{"compound": "the aqueous cleavage of the Sn-O bond of SnF3-OSn(OH)3 (a cluster model of SnO2) by F⁻", "system": "3 further explicit waters, etchant at 1 mol/L, a path on which the metal first binds the new group", "method": "PBE0-D3(BJ)/SMD//B3LYP-D4", "remark": "this method missed its lab check; the change with temperature is unreliable; rough, as its top isn't a saddle; the metal has fewer neighbors than in many solids, so may react far more easily than its film; the metal may hold too few waters; ωB97M-V's barriers on metals are below measured ones; forms with a further bridge, which can be much lower, were left out", "log10 of the pseudo-first-order Eyring rate constant per bond in s⁻¹ at 80 °C and 1 mol/L etchant": 1.7}
{"compound": "F⁻-assisted H2O2 oxidation of the Si–H bond in SiF3-H in water", "system": "stepwise oxidation mechanism, with 3 additional explicit waters, etchant as a preformed complex at 1 M", "method": "ωB97M-V/C-PCM//B3LYP-D4", "remark": "this method missed its lab check; the change with temperature is unreliable", "log10 of the Eyring rate constant per bond (s⁻¹) at 80 °C and 1 M preassociated etchant": 1.7}
{"compound": "Ge–Ge bond scission by NH2O⁻ in water for the germanium model cluster GeH2(OH)–GeH3", "system": "3 additional explicit H₂O, etchant at 1 mol L⁻¹, associative reaction path", "method": "LC-ωPBE-D3(BJ)/SMD//B3LYP-D4", "remark": "this method missed its lab check; the change with temperature is unreliable; ωB97M-V's barriers for Ge and SiGe are far above those from measured etch rates", "log10 of the pseudo-first-order Eyring rate constant per bond in s⁻¹ at 80 °C and 1 mol/L etchant": -1.4}
{"compound": "aqueous cleavage of the Ge-Ge bond of Ge(OGeH3)2(GeH3)-GeH3 (a cluster model of germanium under its native oxide) by F⁻", "system": "direct reaction in 1 M etchant without forming an adduct, 3 extra explicit solvent waters", "method": "ωB97M-V/C-PCM//B3LYP-D4", "remark": "this method missed its lab check; the change with temperature is unreliable; ωB97M-V's barriers for Ge and SiGe are far above those from measured etch rates", "log10 of the pseudo-first-order Eyring rate constant per bond in s⁻¹ at 80 °C and 1 mol/L etchant": -5.6}
{"compound": "Si-Si bond cleavage in Si(SiH3)(OH)2-SiH3 (a cluster model of silicon) by F⁻ in aqueous solution", "system": "no further explicit waters, etchant at 1 mol/L, associative path", "method": "DLPNO-CCSD(T)/CBS//B3LYP-D4 plus ωB97M-V/SMD solvation", "remark": "this method missed its lab check; the change with temperature is unreliable; with so few waters the barrier may be far off", "log10 of the pseudo-first-order Eyring rate constant per bond in s⁻¹ at 80 °C and 1 mol/L etchant": 9.9}
{"compound": "cleavage of the Ge–Si bond by HF in water for the Ge(SiH3)(OH)2-SiH3 cluster model of SiGe", "system": "etchant 1 mol dm⁻³, 1 additional explicit solvent water, direct route with no adduct", "method": "r²SCAN-D4/SMD//B3LYP-D4", "remark": "this method missed its lab check; the change with temperature is unreliable; ωB97M-V's barriers for Ge and SiGe are far above those from measured etch rates", "log10 of the pseudo-first-order Eyring rate constant per bond in s⁻¹ at 80 °C and 1 mol/L etchant": -13.3}
{"compound": "solution-phase (water) oxidation of the Si-C bond of Si(OH)2F-CH3, a low-k organosilicate cluster model, by ethaneperoxoic acid", "system": "extra explicit H2O: 3, etchant: 1 mol/L, reaction type: multistep oxidation", "method": "LC-ωPBE-D3(BJ)/SMD//B3LYP-D4", "remark": "this method missed its lab check; the change with temperature is unreliable; B3LYP-D4 and ωB97M-V disagree, so the saddle may be misplaced", "log10 of the pseudo-first-order Eyring rate constant per bond in s⁻¹ at 80 °C and 1 mol/L etchant": -14.8}
{"compound": "Ga–N bond cleavage in GaCl2(H2O)-NHGa(OH)2(H2O) (a cluster model of GaN) by HF together with H3O⁺ in aqueous solution", "system": "via initial addition of the incoming ligand to the metal, 1 M etchant as a preformed complex, 3 added explicit waters", "method": "r²SCAN-D4/SMD//B3LYP-D4", "remark": "this method missed its lab check; the change with temperature is unreliable; the metal has fewer neighbors than in many solids, so may react far more easily than its film; the metal may hold too few waters; ωB97M-V's barriers on metals are below measured ones; forms with a further bridge, which can be much lower, were left out", "log10 of the Eyring rate constant per bond (s⁻¹) at 80 °C and 1 M preassociated etchant": 3.4}
{"compound": "Si-H bond cleavage of cluster SiH2(CH3)-H (H-rich SiC or SiCO model) by OH⁻(aq)", "system": "3 additional explicit H₂O, etchant at 1 mol L⁻¹, associative reaction path", "method": "DLPNO-CCSD(T)/CBS//B3LYP-D4 plus ωB97M-V/SMD solvation", "remark": "this method missed its lab check; the change with temperature is unreliable", "log10 of the pseudo-first-order Eyring rate constant per bond in s⁻¹ at 80 °C and 1 mol/L etchant": 0.9}
{"compound": "aqueous cleavage of the Al-N bond of Al(OH)2(H2O)-NHAl(OH)2(H2O) (a cluster model of AlN) by NH2OH (by its O)", "system": "3 additional explicit water molecules, 1 M etchant, pathway in which the metal first binds the incoming group", "method": "ωB97M-V/C-PCM//B3LYP-D4", "remark": "this method missed its lab check; the change with temperature is unreliable; the metal has fewer neighbors than in many solids, so may react far more easily than its film; the metal may hold too few waters; ωB97M-V's barriers on metals are below measured ones; forms with a further bridge, which can be much lower, were left out", "log10 of the pseudo-first-order Eyring rate constant per bond in s⁻¹ at 80 °C and 1 mol/L etchant": 4.4}
{"compound": "aq. H2O2 oxidation of Ge(SiH3)(OH)2-SiH3 (Ge-Si bond, SiGe cluster model)", "system": "multi-step oxidation in 1 M etchant, no added explicit water molecules", "method": "r²SCAN-D4/SMD//B3LYP-D4", "remark": "this method missed its lab check; the change with temperature is unreliable; ωB97M-V's barriers for Ge and SiGe are far above those from measured etch rates", "log10 of the pseudo-first-order Eyring rate constant per bond in s⁻¹ at 80 °C and 1 mol/L etchant": -3.6}
{"compound": "aq. H2O2 oxidation of Ge(SiH3)(OH)F-SiH3 (Ge-Si bond, SiGe cluster model)", "system": "extra explicit H2O: 3, etchant: 1 mol/L, reaction type: multistep oxidation", "method": "r²SCAN-D4/SMD//B3LYP-D4", "remark": "this method missed its lab check; the change with temperature is unreliable; rough, as its top isn't a saddle; ωB97M-V's barriers for Ge and SiGe are far above those from measured etch rates", "log10 of the pseudo-first-order Eyring rate constant per bond in s⁻¹ at 80 °C and 1 mol/L etchant": 2.7}
{"compound": "Si–O bond cleavage in the silicon oxynitride cluster model SiF3-OSi(NH2)3 by HF in aqueous solution", "system": "3 additional explicit H₂O, etchant at 1 mol L⁻¹, associative reaction path", "method": "ωB97M-V/C-PCM//B3LYP-D4", "remark": "this method missed its lab check; the change with temperature is unreliable", "log10 of the pseudo-first-order Eyring rate constant per bond in s⁻¹ at 80 °C and 1 mol/L etchant": 7.4}
{"compound": "the aqueous oxidation of the Si-Ge bond of SiH3-GeH3 (a cluster model of SiGe) by H2O2 with HF", "system": "3 further explicit waters, etchant at 1 mol/L, its parts already together, multistep oxidation", "method": "LC-ωPBE-D3(BJ)/SMD//B3LYP-D4", "remark": "this method missed its lab check; the change with temperature is unreliable; ωB97M-V's barriers for Ge and SiGe are far above those from measured etch rates", "log10 of the Eyring rate constant per bond (s⁻¹) at 80 °C and 1 M preassociated etchant": -10.4}
{"compound": "aqueous cleavage of the Si-O bond of Si(OH)3-OC2H5 (a cluster model of deposited SiO2) by water", "system": "model with 3 extra explicit waters, reacting associatively in pure water", "method": "PBE0-D3(BJ)/SMD//B3LYP-D4", "remark": "this method missed its lab check; the change with temperature is unreliable", "log10 of the per-bond transition state theory rate in s⁻¹ at 80 °C in pure H2O": -2.1, "log10 of the per-bond transition state theory rate in s⁻¹ at 160 °C in pure H2O": -1.2}
{"compound": "the aqueous cleavage of the In-N bond of In(NH2)2(NH3)-NHIn(NH2)2(NH3) (a cluster model of InN) by HF with H3O⁺", "system": "3 further explicit waters, etchant at 1 mol/L, its parts already together, a path on which the metal first binds the new group", "method": "PBE0-D3(BJ)/SMD//B3LYP-D4", "remark": "this method missed its lab check; the change with temperature is unreliable; the metal has fewer neighbors than in many solids, so may react far more easily than its film; the metal may hold too few waters; ωB97M-V's barriers on metals are below measured ones; forms with a further bridge, which can be much lower, were left out", "log10 of the Eyring rate constant per bond (s⁻¹) at 80 °C and 1 M preassociated etchant": 1.0}